Calculated properties

When CdGaSbTe [R3m] (+2.25% equibiaxial strain in (0001), other strain components zero) is calculated with GGA-PBEsol, the energy relative to the unstrained cell is 9.178 meV/atom and the mean in-plane stress, positive in tension is 2.124 GPa.
When SnPbSe₄O₁₂ [P-1] is calculated with GGA-PBEsol, the mean electronic relative permittivity is 4.082 and the long-wavelength refractive index (mean over directions) is 2.020.
When BaSr₂CdTe₄ [Cmmm] is calculated with SCAN, the calculated smallest direct gap is 1.408 eV.
We ran r²SCAN on GaN (remark: doubtful: two programs disagree under PBEsol) and found that its lattice thermal conductivity along the c axis at 300 K is 235.3 W/(m K). In experiments on it, the thermal conductivity is 225 W/(m K) (wurtzite, along c, low defect density, natural isotopes).
When MgYAl [P6₃/mmc] is calculated with WC, the calculated band gap is 0.00 eV.
When W₅Ru [Cmmm] is calculated with PET-OMat-S (machine-learned potential) (remark: without LO-TO splitting), the highest zone-center phonon frequency is 201 cm⁻¹.
When LiMgInO₃ [Imm2] is calculated with GGA-PBEsol (remark: without LO-TO splitting), the highest zone-center phonon frequency is 565 cm⁻¹.
We ran HSE12s on ScZrRuPt [I-4m2] and found that its volume is 17.3 Å³ per atom.